Within DFT (PBEsol), intermetallic MnRu5Ga4 (P4/mmm) is found to have an elastic stiffness constant C13 of 179.4 GPa, an elastic stiffness constant C33 of 342.1 GPa, an elastic stiffness constant C44 of 133.7 GPa, a maximum site-projected spin moment of 2.602 μB, a polycrystalline Poisson's ratio ν (Hill average) of 0.296 and a v_L (polycrystal) of 6.009 km/s.
intermetallic MgPtGa (I4mm) was studied in DFT (PBEsol), where its elastic stiffness constant C13 equals 84.49 GPa, its elastic stiffness constant C33 equals 139.2 GPa, its elastic stiffness constant C44 equals 80.23 GPa and its polycrystalline Poisson's ratio ν (Hill average) equals 0.346.
intermetallic V2Ir (I4/mmm) was studied in DFT (LDA), where its elastic stiffness constant C13 equals 200.9 GPa, its elastic stiffness constant C33 equals 454.1 GPa, its elastic stiffness constant C44 equals 98.44 GPa, its polycrystalline Poisson's ratio ν (Hill average) equals 0.345, its v_L (polycrystal) equals 5.725 km/s and its transverse elastic wave velocity in the polycrystal equals 2.784 km/s.
Within hybrid DFT (HSE06), intermetallic Ta2CrCu (P4/mmm) is found to have an elastic stiffness constant C13 of 154.6 GPa, an elastic stiffness constant C33 of 276.4 GPa, an elastic stiffness constant C44 of 40.65 GPa, a polycrystalline Poisson's ratio ν (Hill average) of 0.383, a v_L (polycrystal) of 4.560 km/s and a transverse elastic wave velocity in the polycrystal of 1.987 km/s.
Ca3AsBrCl2 (P4/mmm) was studied in BEEF-vdW, where its elastic stiffness constant C13 equals 12.94 GPa, its elastic stiffness constant C33 equals 84.70 GPa, its elastic stiffness constant C44 equals 19.61 GPa, its polycrystalline Poisson's ratio ν (Hill average) equals 0.219, its v_L (polycrystal) equals 4.891 km/s and its transverse elastic wave velocity in the polycrystal equals 2.933 km/s.
Within rVV10, the niobium sulfide NbS2 (R-3m) is found to have an elastic stiffness constant C13 of 14.55 GPa, an elastic stiffness constant C33 of 55.06 GPa, an elastic stiffness constant C44 of 4.15 GPa and a polycrystalline Poisson's ratio ν (Hill average) of 0.314.
the strontium cobalt platinum silicide Sr2CoPt3Si4 (P-4m2) was studied in DFT (r2SCAN), where its elastic stiffness constant C13 equals 93.77 GPa, its elastic stiffness constant C33 equals 166.8 GPa, its elastic stiffness constant C44 equals 68.10 GPa, its maximum site-projected spin moment equals 1.227 μB, its polycrystalline Poisson's ratio ν (Hill average) equals 0.308 and its v_L (polycrystal) equals 4.602 km/s.
Within DFT (r2SCAN), intermetallic Co2Cu7 (P-31m) is found to have an elastic stiffness constant C13 of 99.00 GPa, an elastic stiffness constant C33 of 302.5 GPa, an elastic stiffness constant C44 of 45.17 GPa, a maximum site-projected spin moment of 1.856 μB, a polycrystalline Poisson's ratio ν (Hill average) of 0.341 and a v_L (polycrystal) of 5.250 km/s.
the tungsten nitride WN2 (R-3m) was studied in HSE03, where its elastic stiffness constant C13 equals 300.2 GPa, its elastic stiffness constant C33 equals 499.5 GPa, its elastic stiffness constant C44 equals 177.9 GPa, its polycrystalline Poisson's ratio ν (Hill average) equals 0.409, its v_L (polycrystal) equals 6.056 km/s and its transverse elastic wave velocity in the polycrystal equals 2.373 km/s.
Cd5OS4 (I-4m2) was studied in DFT (PBEsol), where its elastic stiffness constant C13 equals 61.23 GPa, its elastic stiffness constant C33 equals 71.23 GPa, its elastic stiffness constant C44 equals 22.75 GPa, its polycrystalline Poisson's ratio ν (Hill average) equals 0.388, its v_L (polycrystal) equals 4.171 km/s and its transverse elastic wave velocity in the polycrystal equals 1.787 km/s.
Within DFT (PBEsol), Ac2HfN2Se2 (I4/mmm) is found to have an elastic stiffness constant C13 of 39.91 GPa, an elastic stiffness constant C33 of 142.1 GPa, an elastic stiffness constant C44 of 39.57 GPa, a median energy of optical transitions of 5.051 eV, a polycrystalline Poisson's ratio ν (Hill average) of 0.251 and a v_L (polycrystal) of 4.451 km/s.
the thallium vanadium fluoride TlVF6 (R-3) was studied in DFT (r2SCAN), where its elastic stiffness constant C13 equals 6.15 GPa, its elastic stiffness constant C33 equals 22.66 GPa, its elastic stiffness constant C44 equals 6.22 GPa, its polycrystalline Poisson's ratio ν (Hill average) equals 0.321, its v_L (polycrystal) equals 2.008 km/s and its transverse elastic wave velocity in the polycrystal equals 1.031 km/s.